According to r2SCAN on r2SCAN+rVV10 geometries, a surface O atom (bonded to 3 Al, and to Ti of the adsorbate; level with the adsorbate-free surface's top heavy atom; one of 3 alike) beside reacted TiI4 (split into I3Ti (on Al and O) and I (on Al)) on bare α-Al2O3(0001) (coverage 0.73 per nm²) (remark: other products may be lower; less sure, as electrons probably drifted into a level that the hole pulls down) has a Bader charge on O in the core-hole state, including the charge of the hole of -0.92 e.
According to r²SCAN, H_i-Zr_Si in alpha-quartz silicon(IV) oxide (net charge +1 e) has a Bader charge of one O atom 3.1 Å from the defect center of -1.61 e, an O Bader charge (mean of 3 atoms, 3.4 Å from defect centre) of -1.62 e, a Bader charge of one Si atom 3.6 Å from the defect center of 3.22 e, a Bader charge of one O atom 3.6 Å from the defect center of -1.62 e, a Si Bader charge (mean of 2 atoms, 3.9 Å from defect centre) of 3.23 e and a Bader charge of one O atom 3.9 Å from the defect center of -1.62 e.